Simulation summary

Cu3Al2GaO6 (space group C2/m) by r2SCANh (remark: doubtful: it includes the strain energy of another functional's geometry) => E_mix (ref. CuGaO2 and CuAlO2, both R-3m) 5.891 meV atom⁻¹